DFT results

formula  space group  system  theory  remark  result
Ti2NbO5  #12  -  r2SCAN  -  net moment 0.00 μB/atom
Ba6CaHf(BO3)6  #148  interstitial O  r2SCAN  -  binding energy of one added O atom -1.08 eV; volume that one added O atom takes up 14.0 Å³; change of the cell's net moment with one O atom added 0.00 μB
Sr4AlTaO8  #65  -  r2SCAN  -  bulk modulus 138 GPa
SnSeS  #14  -  r2SCAN+rVV10  -  energy of formation -0.38 eV/atom
Ba3Sc2O6  #139  -  r2SCAN  -  surface energy of the lowest termination of (001) 0.375 J/m²
AgPt2Se3  #164  -  r2SCAN  -  shear modulus 22 GPa; Young's modulus 59 GPa
cubic dicalcium germanide  -  -  HSE06  -  computed band gap 1.02 eV
YZr3N  Pmn21  -  r2SCAN  -  elongation of the equilibrium shape 1.06; flatness of the equilibrium shape 1.222; share of the equilibrium shape on its main form of face 33 %; mean surface energy of the equilibrium shape 1.56 J/m²; formation energy of a 5 nm particle -0.492 eV per atom; sphericity of the equilibrium shape 0.94
RbSb2Se4  #2  -  r2SCAN+rVV10  -  net moment 0.00 μB/atom
Cu2MgSiTe4  I-42m  -  r2SCAN+rVV10  -  electron mass in the lightest direction 0.34 mₑ; electron mass in the heaviest direction 0.57 mₑ; electrons' distance to the next band at their edge 1.29 eV; electrons' least distance to the next band, among the states near their edge 0.41 eV; distance from the electrons' edge to the other spin's 0.00 eV; hole mass in the lightest direction 0.49 mₑ
Pr2CoGa4Si2  #139  (001) facet, ISPIN = 1  r2SCAN  -  work function 2.61 eV
Ca16Al24Cr3TaO64  #82  -  r2SCAN  -  computed band gap 0.00 eV
SrV3O7  #59  -  r2SCAN+U  -  net moment 0.00 μB/atom
BePbP2  I-42d  -  DD-r2SCANH with spin-orbit coupling  -  computed band gap 0.60 eV
La2NiGa  #11  interstitial O  r2SCAN  -  binding energy of one added O atom 4.98 eV; volume that one added O atom takes up 9.4 Å³; change of the cell's net moment with one O atom added 0.00 μB
RbHoO2  R-3m  -  HSE06  4f levels left out  computed band gap 5.10 eV
FeCo5  #65  (131) facet, slab: large  RPBE  -  adsorption energy of O by RPBE -0.144 eV
Li3LaAs2  #164  (0001) facet  r2SCAN  -  surface energy 0.58 J/m2
spinel manganese chromite  -  -  r2SCAN+U  -  shear modulus 71 GPa; Young's modulus 189 GPa
CuZn2GaTe4  I-42m  neutral Zn vacancy, Zn-rich  r2SCAN  -  defect formation energy 1.74 eV
Ruddlesden-Popper Ca3Ti2O7  -  neutral vacant Ti site  r2SCAN  -  change of the net moment by a vacancy 0.00 μB
InAl2N3  #36  start: r²SCAN  G₀W₀@r2SCAN  -  least direct gap by G0W0 from r2SCAN 3.96 eV; excess of the least direct gap over the band gap by G0W0 from r2SCAN 0.00 eV
Sc2PtSi3  #69  -  r2SCAN  -  density 5.89 g/cm³; energy above competing phases 21 meV/atom; cohesive energy 5.54 eV/atom; states at Fermi level 0.47 per eV per atom
K8NaAg7Bi8Cl40  #5  -  HSEsol  -  volume 31.0 Å³/atom
La2Pd4Al3  #64  (041) facet  r2SCAN  -  surface energy 1.17 J/m2
marcasite-type osmium ditelluride  -  -  r2SCAN  -  density 10.61 g/cm³; energy above competing phases -146 meV/atom; cohesive energy 4.37 eV/atom
Na3Mg4Sn4  Immm  -  r2SCAN+rVV10  with most of the surface rearranged  elongation of the equilibrium shape 1.01; flatness of the equilibrium shape 1.029; share of the equilibrium shape on its main form of face 30 %; mean surface energy of the equilibrium shape 0.59 J/m²; formation energy of a 5 nm particle -0.100 eV per atom; sphericity of the equilibrium shape 0.94
NaBiSe2  R-3m  neutral Se vacancy, Se-rich  r2SCAN  -  defect formation energy 2.32 eV
Cu3BSe4  #121  -  r2SCAN+rVV10  -  elongation of the equilibrium shape 1; flatness of the equilibrium shape 1; share of the equilibrium shape on its main form of face 48 %; mean surface energy of the equilibrium shape 0.61 J/m²; formation energy of a 5 nm particle -0.127 eV per atom; sphericity of the equilibrium shape 0.93
MgCd8Zn23Te32  P-42m  -  r2SCAN+rVV10  -  net moment 0.00 μB/atom
HfZr5N5  #12  interstitial F  r2SCAN  -  binding energy of one added F atom 3.06 eV; volume that one added F atom takes up 3.0 Å³; change of the cell's net moment with one F atom added 0.00 μB
Cs16OF15  #166  (10-11) facet  r2SCAN  -  surface energy 0.21 J/m2